Calculated properties

Fr2CuAgO4 (space group Amm2)
functional: HSE06 hybrid DFT
theoretical energy gap: 2.89 eV